DFT results

compound & space group & system & theory & remark & result \\
\hline
CaMg2Al2 & I4/mmm & - & HSE12s & - & average DOS within approximately ±0.2 eV of the Fermi level 0.382 states/eV per atom \\
In$_{2}$Al$_{2}$PSb$_{3}$ & R3m & (0001) plane strained biaxially by -2% & HSE06 & - & average DOS within approximately ±0.2 eV of the Fermi level 0.025 states/eV per atom; energy relative to the unstrained structure 8.531 meV/atom; mean in-plane normal stress in the tension-positive convention -2.361 GPa \\
Cr3Si & Pm-3n & -1.2% biaxial strain in the (001) plane & r2SCAN & - & average DOS within approximately ±0.2 eV of the Fermi level 0.636 states/eV per atom; energy relative to the unstrained structure 6.208 meV/atom; mean in-plane normal stress in the tension-positive convention -7.572 GPa \\
Ti4In3 & P6/mmm & - & HSE03 & - & average DOS within approximately ±0.2 eV of the Fermi level 0.433 states/eV per atom \\
BaAsF & Cmcm & (001) plane strained biaxially by -2% & r2SCAN & doubtful & average DOS within approximately ±0.2 eV of the Fermi level 0.156 states/eV per atom \\
AgPt$_{5}$ & P4/mmm & - & HSE06 & - & average DOS within approximately ±0.2 eV of the Fermi level 0.900 states/eV per atom \\
Ru2Ni & P-3m1 & +2.4% biaxial strain in the (0001) plane & r2SCAN & - & average DOS within approximately ±0.2 eV of the Fermi level 1.406 states/eV per atom; average band velocity magnitude at E$_{F}$ 3.602 10⁵ m/s; Drude plasma energy ħω_p averaged over directions 7.225 eV; unscreened plasma energy in the basal plane 7.803 eV; Drude plasma frequency for light polarized along c 5.900 eV; bulk resistivity × MFP, directional mean 4.547 10⁻¹⁶ Ω m² \\
Pt$_{2}$Pd$_{3}$ & I4/mmm & (110) plane strained biaxially by +0.5% & PBEsol & - & average DOS within approximately ±0.2 eV of the Fermi level 1.908 states/eV per atom; energy relative to the unstrained structure 0.457 meV/atom; mean in-plane normal stress in the tension-positive convention 0.952 GPa \\
NbWV$_{2}$Ge$_{2}$ & P4mm & - & WC & - & average DOS within approximately ±0.2 eV of the Fermi level 0.739 states/eV per atom \\
BaCaAu$_{2}$ & P4/mmm & - & HSE06 & - & average DOS within approximately ±0.2 eV of the Fermi level 0.535 states/eV per atom \\
WAgGa & P4/nmm & - & vdW-DF2 & - & average DOS within approximately ±0.2 eV of the Fermi level 0.264 states/eV per atom \\
BaAg$_{2}$Al$_{3}$ & P6/mmm & - & HSE06 & - & average DOS within approximately ±0.2 eV of the Fermi level 0.312 states/eV per atom \\